{"compound": "Na₃SbTe₃", "space_group": "P2₁3", "method": "r²SCAN+rVV10", "bulk modulus [GPa]": 18}
{"compound": "K6CdTl6Pb6", "space_group": "R-3", "method": "r²SCAN", "bulk modulus [GPa]": 16}